{"formula": "Ag3ScGa2Se6", "sg": "I-4", "xc": "PBEsol", "orientationally averaged effective hole mass (harmonic average) [m_0]": 1.660}